Simulation summary

r2SCAN predicts that Y10CdAg [Cmmm] has a volume of 30.6 Å³ per atom. r2SCAN gives InAu<sub>2</sub>PdCo [P3m1] (-1% uniaxial deformation along [0001]) a volume of 18.2 Å³ per atom. PBEsol predicts that Bi<sub>2</sub>InAlSc<sub>8</sub>N<sub>4</sub> [Imm2] ((001) plane strained biaxially by +2%) has a volume of 17.2 Å³ per atom. rev-vdW-DF2 predicts that ordered CdSe<sub>0.5</sub>Te<sub>0.5</sub> [P4/nmm] (remark: doubtful: two programs disagree under rev-vdW-DF2) has a volume of 25.5 Å³ per atom. PET-OMat-S (machine-learned potential) predicts that Pt<sub>7</sub>Mn [I4/mmm] (+0.75% uniaxial deformation along [001]) has a volume of 15.5 Å³ per atom. r2SCAN predicts that RhCo<sub>2</sub>Nb<sub>3</sub> [Cm] (pressure: 12 GPa) has a volume of 13.8 Å³ per atom. WC predicts that α-sodium cobalt oxide (-1% uniaxial deformation along [1-100]) has a volume of 9.3 Å³ per atom. vdW-DF-cx predicts that Al<sub>2</sub>Rh<sub>2</sub>Y [I4/mmm] has a volume of 17.5 Å³ per atom. PBEsol predicts that ZnLaHg<sub>4</sub> [Pmma] has a volume of 22.8 Å³ per atom. PBEsol predicts that Pb3CGe2 [P-4m2] has a volume of 26.8 Å³ per atom. PET-OMat-S (machine-learned potential) predicts that Tl<sub>4</sub>SiGeS<sub>10</sub> [P1] has a volume of 30.5 Å³ per atom. PBEsol gives AgScBa<sub>2</sub>O<sub>4</sub> [P4/mmm] a volume of 17.5 Å³ per atom. SevenNet-0 (machine-learned potential) predicts that SnC [P63mc] has a volume of 16.4 Å³ per atom. r2SCAN gives Li4SiGeS6 [Cm] (+1.5% biaxial strain in the (001) plane) a volume of 20.0 Å³ per atom. PBEsol predicts that Mo<sub>2</sub>V [P-3m1] has a volume of 14.5 Å³ per atom. PBEsol gives SnTi<sub>2</sub>PbO<sub>6</sub> [Amm2] (-0.5% uniaxial deformation along [100]) a volume of 13.0 Å³ per atom.